{"formula": "process that consumes ZrBr4(g), 2 SiCl4(g) and 6 H2(g) to deposit ZrSi2(s) and evolve 4 HBr(g) and 8 HCl(g)", "xc": "rev-vdW-DF2", "remark": "this method missed its lab check, putting depositions too far uphill", "ΔE_elec of reaction [eV]": 9.41, "Δ_rG at 200 °C, p_i = 1 bar for every gas [eV]": 7.12, "Δ_rG at 300 °C, p_i = 1 bar for every gas [eV]": 6.65, "Δ_rG at 400 °C, p_i = 1 bar for every gas [eV]": 6.19}
{"formula": "amorphous mixed oxide of indium, gallium and zinc in the atomic proportions 1:3:2", "case": "Zn atom (bonded to 4 O; 2.36 Å from the defect) at interstitial H (charge +1; as a hydroxyl; nearest metals Ga at 2.3 Å, Zn at 2.4 Å, Zn at 2.4 Å, Ga at 2.7 Å and Zn at 2.7 Å)", "xc": "r2SCAN", "remark": "not checked against measurements; a learned potential made the glass; without the cell's charged background, about 0.2 eV higher per unit of positive charge; with the core hole its sign may differ", "Zn 1s binding energy shift in the initial-state approximation, relative to the Zn mean in the pristine film [eV]": 0.09, "initial-state Zn 1s core-level binding energy shift relative to the same atom in the defect-free structure [eV]": 0.21}
{"formula": "amorphous Si4O5N2", "case": "reaction Si-O + HBr → Si-Br + H-O of one molecule with one Si-O bond, at one 1.66 Å bond picked as typical, with the attacked Si bonded to 3 O and 1 N, and the leaving O to 2 Si at an angle of 93° to the bond", "xc": "PBE0-D3(BJ) on r2SCAN+rVV10 geometries", "remark": "barely checked against measurements; a learned potential made the glass; probably about 0.2 eV too low, to judge by coupled cluster on molecules; the attacked bond doesn't fully break", "saddle-point energy (isolated molecule + pristine glass taken as zero) [eV]": 2.11, "E_act with respect to the molecule's most favorable state next to the bond [eV]": 0.82}
{"formula": "clean Mo(110) surface", "case": "band of the antisymmetric deformation of CH3 bonded to Mo and Si (mixed with the umbrella of CH3 bonded to Mo and Si; the lower in wavenumber of 2 such; 2 modes per cell) at the reacting site before the step F* + SiMe3* → SiMe3F (earlier: SiMe3F dissociates at its bond to F), 1.1 nm² per periodic cell", "xc": "r2SCAN+rVV10", "remark": "not checked against measurements", "I_IR per cell (E ⊥ surface) [km/mol]": 1.1}
{"formula": "HBr-covered Si(100), 6.8 molecules/nm² adsorbed on the clean p(2×2) buckled-dimer reconstruction", "case": "1.18 nm² slab cell", "xc": "r2SCAN+rVV10", "remark": "a rebuilt layer, which a real surface needn't reach", "mean Bader charge on the unmodified surface, lifted Si bonded to 3 added Br [e]": -0.35, "⟨q_Bader⟩ after modification, lifted surface Si bonded to 3 added Br [e]": 1.76}
{"formula": "fluorinated monoclinic HfO2 (001) bearing 7.6 bridge-bonded F/nm², then modified by 0.9/nm² substitutions of 2 F for an O", "case": "recoil ejection of HfF3 from the surface, Hf at z_top − 2.30 Å (z_top = highest atom), HfF3 kicked as one unit along the outward normal with its shared ligands, bonded to the surface via 4 Hf-O and 3 F-Hf, A = 1.06 nm², T = 0 K, 23.94 eV recoil, single trajectory", "xc": "r2SCAN molecular dynamics", "remark": "may be off, as the trajectory didn't conserve energy well", "increase in potential energy at t = 13.29 fs [eV]": 2.92, "increase in potential energy at t = 26.16 fs [eV]": 5.76, "increase in potential energy at t = 39.89 fs [eV]": 7.74, "increase in potential energy at t = 54.9 fs [eV]": 9.12, "increase in potential energy at t = 72.59 fs [eV]": 11.36, "increase in potential energy at t = 90.39 fs [eV]": 11.25}
{"formula": "grain boundary diffusion of Ga along the Σ5 (210)[001] symmetric tilt grain boundary in fcc Cu", "xc": "PBEsol", "remark": "the same calculation in r2SCAN missed its lab check", "sum of migration energy along [001] and any defect formation energy [eV]": 0.81, "sum of migration energy along [1-20] and any defect formation energy [eV]": 0.81}
{"formula": "alpha-quartz SiO2", "sg": "P3221", "case": "Ga on Si's site next to interstitial Cu, charge 0", "xc": "r2SCAN", "remark": "such values missed their lab check", "ΔE_B(O 1s) w.r.t. perfect bulk (initial-state approx., 1 atom, 3.4 Å from defect center) [eV]": 0.60, "ΔE_B(Si 2p) w.r.t. perfect bulk (initial-state approx., 1 atom, 3.5 Å from defect center) [eV]": -0.50, "ΔE_B(O 1s) w.r.t. perfect bulk (initial-state approx., 1 atom, 3.6 Å from defect center) [eV]": 0.01, "ΔE_B(O 1s) w.r.t. perfect bulk (initial-state approx., 1 atom, 3.7 Å from defect center) [eV]": 0.27, "ΔE_B(Si 2p) w.r.t. perfect bulk (initial-state approx., 1 atom, 3.8 Å from defect center) [eV]": -0.50, "ΔE_B(Si 2p) w.r.t. perfect bulk (initial-state approx., 1 atom, 4.0 Å from defect center) [eV]": 0.45}
{"formula": "clean (110) facet of GaAs", "case": "etch step ClF3(g) → ClF (on 1 As) + 2 F (each on 1 Ga) (ClF3 breaking its Cl-F bond), A_cell = 1.35 nm²", "xc": "HSE06-D3(BJ)//r2SCAN+rVV10", "remark": "its k-points omit Γ, so the gap may be too wide", "calculated thin-slab energy gap before the reaction step, taking surface states into account [eV]": 2.03, "E_HOMO (slab, before reaction, vs. vacuum) [eV]": -5.70, "slab LUMO energy vs. vacuum before the reaction step [eV]": -3.67}
{"formula": "polar orthorhombic (Pca21) ZrO2 with Sc on 12.5% of the cation sites and Mo on 6.25% of the cation sites", "case": "stress-free, one quasi-random Zr26Sc4Mo2O64 cell, single domain, axis 1 the long one and 3 along the polarization as counted from fluorite", "xc": "HSE06", "remark": "not checked against measurements", "d33,f piezo coefficient of a clamped thin film (c-axis direction) [pm/V]": -5.81}
{"formula": "amorphous oxide of Ga and Zn in the atomic ratio 1:1", "case": "O vacancy holding one H (charge 0; as H on metal; the missing O was bonded to 2 Ga and 2 Zn; nearest metals Ga at 1.6 Å, Ga at 1.7 Å, Zn at 2.1 Å, Zn at 2.4 Å and Zn at 2.9 Å)", "xc": "HSE06", "remark": "not checked against measurements; a learned potential made the glass", "energy above the average of the two neighbouring charge states (positive values indicate a form that is never stable) [eV]": 1.10}
{"formula": "amorphous oxide of Ga and Zn in the atomic ratio 1:2", "case": "O atom (bonded to 2 Ga and 1 Zn; 2.88 Å from the defect) at an O vacancy holding two H (charge +2; as one H on metal and a hydroxyl; the missing O was bonded to 4 Zn; nearest metals Zn at 1.8 Å, Zn at 1.9 Å, Zn at 2.1 Å, Zn at 2.4 Å and Zn at 3.4 Å)", "xc": "r2SCAN", "remark": "not checked against measurements; a learned potential made the glass; without the cell's charged background, about 0.2 eV higher per unit of positive charge; with the core hole its sign may differ", "O 1s binding energy shift in the initial-state approximation, relative to the O mean in the pristine film [eV]": -0.08, "initial-state O 1s core-level binding energy shift relative to the same atom in the defect-free structure [eV]": -0.02}
{"formula": "bond cleavage in CH3CH2I* yielding C2H5* and I* on the (0001) facet of Ru after preadsorption of 1.9 C5H4Et per nm²", "case": "slab cell with a surface area of 1.59 nm²", "xc": "harmonic transition-state theory on rev-vdW-DF2", "remark": "this method missed its lab check on clean surfaces' barriers; further bonds break past the saddle", "log10 of the forward rate constant in s⁻¹ at 200 °C": 11.8, "log10 of the forward rate constant in s⁻¹ at 300 °C": 12.0, "log10 of the forward rate constant in s⁻¹ at 400 °C": 12.2, "log10(k_rev/s⁻¹) at 300 °C, per site at unit coverages": 0.7}
{"formula": "amorphous In-Ga-Zn oxide (In:Ga:Zn = 4:1:1)", "case": "H atom (of a hydroxyl; nearest O at 0.978 and 2.15 Å; its O has In at 2.15 Å (which has 6 O), In at 2.16 Å (5 O)) at interstitial H (charge -1; as a hydroxyl; nearest metals In at 2.6 Å, In at 2.7 Å, In at 2.8 Å, Zn at 3.2 Å and In at 3.2 Å)", "xc": "HSE06 on r2SCAN geometries", "remark": "such values missed their lab check, which had only other elements; a learned potential made the glass; it may ionize in a larger cell; metals trap two of the electrons, and in HSE06 such forms are almost never as stable as charge +1", "electric quadrupole coupling constant C_Q of the ²H nucleus [MHz]": 0.261, "η (EFG)": 0.04}
{"formula": "cubic MgO", "sg": "Fm-3m", "case": "Re atom occupying a Mg lattice site (Re(Mg)), net charge -1 e", "xc": "r2SCAN", "average net Bader charge of 6 oxygen atoms at a distance of 2.3 Å from the defect centre [e]": -1.60, "average net Bader charge of 9 magnesium atoms at a distance of 2.9 Å from the defect centre [e]": 1.67, "average net Bader charge of 6 magnesium atoms at a distance of 4.2 Å from the defect centre [e]": 1.66, "average net Bader charge of 2 oxygen atoms at a distance of 4.7 Å from the defect centre [e]": -1.67}
{"formula": "normal Si-O bond close to the Si(001)/SiO2 interface", "case": "0.7 Å into the amorphous SiO2 from interface 1, total charge 0, reaction: among the atoms of Si-O + HF, a step that breaks F-H and forms Si-F and O-H", "xc": "r2SCAN", "remark": "one path at one site in one model; the reactants have a lower arrangement; not checked against measurements", "total-energy change from initial to final state [eV]": 0.55}
{"formula": "rearranged form of fluorinated β-Ga2O3(010), with terminal F and bridging F", "case": "recoil ejection of GaF from the surface, Ga at z_top − 1.57 Å (z_top = highest atom), GaF kicked as one unit along the outward normal with its shared ligands, bonded to the surface via 2 Ga-O, 3 Ga-F and 1 F-Ga, A = 1.37 nm², T = 0 K, 14.49 eV recoil, single trajectory, fragment = kicked atoms + ligands that went with them − any that came off", "xc": "r2SCAN molecular dynamics", "Δz(t = 9.47 fs) of the outgoing fragment [Å]": 0.52, "Δz(t = 20.1 fs) of the outgoing fragment [Å]": 1.04, "Δz(t = 32.06 fs) of the outgoing fragment [Å]": 1.55, "Δz(t = 44.54 fs) of the outgoing fragment [Å]": 2.02, "Δz(t = 62.05 fs) of the outgoing fragment [Å]": 2.54, "Δz(t = 83.26 fs) of the outgoing fragment [Å]": 3.01}
{"formula": "bixbyite In2O3", "case": "Na atom occupying an In lattice site (Na(In)), at the In site with 6 O neighbors (average distance 2.19 Å), spin moment 1 μB in the +1 charge state and 0 μB in the 0 charge state", "xc": "r2SCAN", "remark": "the same atoms are lower as another defect; from an extrapolated curve; such barriers missed their lab check, and real ones can be far lower", "activation barrier for capture of an electron at charge +1, Marcus model [eV]": 0.01}
{"formula": "gaseous Ta(NtBu)(NEtMe)3", "case": "name: (tert-butylimido)tris(ethylmethylamido)tantalum (TBTEMT)", "xc": "G0W0@ωB97X-D3(BJ)//ωB97X-D3(BJ)", "remark": "not checked against measurements", "binding energy of occupied level 13, counted from the highest, with levels of like energy grouped [eV]": 13.5, "binding energy of occupied level 14, counted from the highest, with levels of like energy grouped [eV]": 13.7, "binding energy of occupied level 15, counted from the highest, with levels of like energy grouped [eV]": 13.8, "binding energy of occupied level 16, counted from the highest, with levels of like energy grouped [eV]": 14.0, "binding energy of occupied level 17, counted from the highest, with levels of like energy grouped [eV]": 14.2, "binding energy of occupied level 18, counted from the highest, with levels of like energy grouped [eV]": 14.7}
{"formula": "monoclinic ZrO2", "sg": "P21/c", "case": "C on O's site next to Mg on Zr's site, charge -2, on the O site with 3 Zr at 2.05 to 2.16 Å, atom: Mg with 6 O at 2.03 to 2.32 Å, part of the defect", "xc": "PBEsol ΔSCF on r2SCAN geometries", "remark": "such values missed their lab check, which had only other elements; the frozen core may make Mg's shifts 10 to 20% too large", "Mg 2p XPS chemical shift vs. Mg on the Zr site (q = -2) [eV]": 0.11}
{"formula": "orthorhombic Si2CN4", "sg": "Aea2", "case": "interstitial Mo atom (Mo(i))", "xc": "DD-RSH-CAM", "remark": "a lower state may be missing; a further charge may be stable; this method missed its lab check", "max. stable charge state q [e]": 3}
{"formula": "β-Si3N4(10-10) with surface densities of 4.5 nm⁻² for NH2 and 4.5 nm⁻² for NH", "case": "band of the scissor of NH2 bonded to Hf and Si (mixed with the scissor of NH2 bonded to Si; one mode per cell) at the reacting site after the step N-H* + HfCl4 → N-HfCl3* + HCl, 1.3 nm² per periodic cell", "xc": "rev-vdW-DF2", "remark": "such values missed their lab check in r2SCAN+rVV10; the product may have lower forms", "vibrational frequency in the harmonic approximation [cm^-1]": 1557}
{"formula": "amorphous oxide of In and Ga in the atomic ratio 2:1", "case": "O atom (of a hydroxyl; neighbours In at 2.11 Å (which has 6 O), In at 2.14 Å (6 O), In at 2.35 Å (6 O); H at 0.975 Å; 0.97 Å from the defect) at interstitial H (charge -1; as a hydroxyl; nearest metals In at 2.4 Å, In at 2.5 Å, In at 2.5 Å, In at 2.6 Å and Ga at 3.0 Å)", "xc": "r2SCAN", "remark": "not checked against measurements; a learned potential made the glass; metals trap two of the electrons, and in HSE06 such forms are almost never as stable as charge +1; includes a lasting rearrangement of the glass; without the cell's charged background, about 0.2 eV higher per unit of positive charge; with the core hole its sign may differ", "O 1s binding energy shift in the initial-state approximation, relative to the O mean in the pristine film [eV]": 0.62, "initial-state O 1s core-level binding energy shift relative to the same atom in the defect-free structure [eV]": 1.20}
{"formula": "gaseous ReS2", "case": "name: rhenium disulfide", "xc": "binary-encounter-Bethe (BEB) theory on G0W0 levels//ωB97X-D3(BJ)", "remark": "not checked against measurements", "total electron-impact ionization cross section Q_ion(10 eV) [Å²]": 0.201, "total electron-impact ionization cross section Q_ion(12 eV) [Å²]": 1.27, "total electron-impact ionization cross section Q_ion(15 eV) [Å²]": 3.78, "total electron-impact ionization cross section Q_ion(20 eV) [Å²]": 7.10, "total electron-impact ionization cross section Q_ion(30 eV) [Å²]": 11.1, "total electron-impact ionization cross section Q_ion(50 eV) [Å²]": 13.5}